{"compound": "AuAg", "space_group": "P-6m2", "system": "(11-20) surface, 8.6 Å film", "method": "PBEsol", "remark": "doubtful", "average DOS within approximately ±0.2 eV of the Fermi level [states/eV per atom]": 0.363}
{"compound": "TaW", "space_group": "Cmmm", "system": "(010) surface, 9.1 Å film", "method": "PBE", "average DOS within approximately ±0.2 eV of the Fermi level [states/eV per atom]": 0.780}
{"compound": "AlGa3La2Ni2(100)", "space_group": "Cmmm", "system": "8.5 Å film", "method": "PBE", "average DOS within approximately ±0.2 eV of the Fermi level [states/eV per atom]": 1.035}
{"compound": "HfPtSe2Te2", "space_group": "Pm", "method": "r2SCAN", "average DOS within approximately ±0.2 eV of the Fermi level [states/eV per atom]": 0.109}
{"compound": "Al3CuLa(100)", "space_group": "I4mm", "system": "8.6 Å film", "method": "PBE", "average DOS within approximately ±0.2 eV of the Fermi level [states/eV per atom]": 0.631}
{"compound": "CoFe2Pd", "space_group": "P4/mmm", "method": "PBE", "average DOS within approximately ±0.2 eV of the Fermi level [states/eV per atom]": 0.724, "mean Fermi speed [10⁵ m/s]": 3.234, "spin polarisation in the vicinity of the Fermi level [%]": -58.70, "Voigt–Reuss–Hill shear modulus [GPa]": 72.63, "E_VRH [GPa]": 191.3, "elastic stiffness constant C11 [GPa]": 275.0}
{"compound": "C3NbTaV(010)", "space_group": "Imm2", "system": "4.4 Å film", "method": "PBEsol", "average DOS within approximately ±0.2 eV of the Fermi level [states/eV per atom]": 0.438}
{"compound": "Co3Fe(111)", "space_group": "Pm-3m", "system": "6.0 Å film", "method": "vdW-DF-cx", "average DOS within approximately ±0.2 eV of the Fermi level [states/eV per atom]": 1.011, "spin polarisation in the vicinity of the Fermi level [%]": -65.68, "maximum atom-resolved spin moment [μB]": 2.698}
{"compound": "B20 AlPt(001)", "space_group": "P213", "system": "9.7 Å film", "method": "r2SCAN", "average DOS within approximately ±0.2 eV of the Fermi level [states/eV per atom]": 0.302}
{"compound": "HfSi", "system": "(001) thin film, about 8 Å thick, with Pd for the outermost Hf", "method": "PBE", "average DOS within approximately ±0.2 eV of the Fermi level [states/eV per atom]": 0.645}
{"compound": "PtNiGeSi", "space_group": "P21/m", "system": "(010) surface, 5.3 Å film", "method": "optB88-vdW", "average DOS within approximately ±0.2 eV of the Fermi level [states/eV per atom]": 0.548}
{"compound": "Rh2Sn(010)", "space_group": "Pnma", "system": "4.2 Å film", "method": "revPBE", "average DOS within approximately ±0.2 eV of the Fermi level [states/eV per atom]": 1.050}